{"compound": "tetragonal Li₂CaZn₄", "space_group": "I4/mmm, no. 139", "method": "r2SCAN+rVV10", "adhesion energy per unit area on MgO(001) at the r²SCAN+rVV10 level [J m⁻²]": 0.69}
{"compound": "hexagonal TaSi₂(0001) on top of trigonal HfSe₂(0001)", "method": "r2SCAN+rVV10", "remark": "this method failed a lab check: work of separation", "work per unit area to separate the interface into two free surfaces [J m⁻²]": 0.693}
{"compound": "cubic Th(111) on top of hexagonal Pt₂Si₃(0001)", "method": "r2SCAN+rVV10", "work per unit area to separate the interface into two free surfaces [J m⁻²]": 3.17, "minimum interfacial distance [Å]": 2.83, "work function difference (Th minus Pt₂Si₃) [eV]": -0.516}
{"compound": "tetragonal Bi₂O₂Se(103)/cubic Ge(110)", "method": "r2SCAN+rVV10 with HSE06 band edges", "valence-band offset (Bi₂O₂Se minus Ge) [eV]": -1.43, "conduction-band offset (Bi₂O₂Se minus Ge) [eV]": -1.16}
{"compound": "In₀.₃₇₅Ga₀.₆₂₅As₀.₃₁₂₅P₀.₆₈₇₅/In₀.₅Ga₀.₅As₀.₃₁₂₅P₀.₆₈₇₅ heterojunction, pseudomorphic on GaAs(001)", "method": "HSE06 + SOC", "conduction-band offset (In₀.₅Ga₀.₅As₀.₃₁₂₅P₀.₆₈₇₅ minus In₀.₃₇₅Ga₀.₆₂₅As₀.₃₁₂₅P₀.₆₈₇₅) [eV]": -0.0395, "valence-band offset (In₀.₃₇₅Ga₀.₆₂₅As₀.₃₁₂₅P₀.₆₈₇₅ minus In₀.₅Ga₀.₅As₀.₃₁₂₅P₀.₆₈₇₅) [eV]": -0.0354, "computed Eg(In₀.₃₇₅Ga₀.₆₂₅As₀.₃₁₂₅P₀.₆₈₇₅) [eV]": 1.61, "computed Eg(In₀.₅Ga₀.₅As₀.₃₁₂₅P₀.₆₈₇₅) [eV]": 1.54}
{"compound": "Cmcm Ta3N5(110) on I-4 Cu2ZnSnS4(100)", "method": "r2SCAN+rVV10", "minimum interfacial distance [Å]": 1.73}
{"compound": "Mn5Si3 on Si(110)", "method": "r2SCAN with HSE06 band edges", "Schottky barrier Φn [eV]": 0.445, "Schottky barrier Φp [eV]": 0.674}
{"compound": "hexagonal Ta₄AlC₃(0001) on top of trigonal ZrTe₂(0001)", "method": "r2SCAN+rVV10", "work per unit area to separate the interface into two free surfaces [J m⁻²]": 1.56, "minimum interfacial distance [Å]": 2.77, "work function difference (Ta₄AlC₃ minus ZrTe₂) [eV]": -0.0595}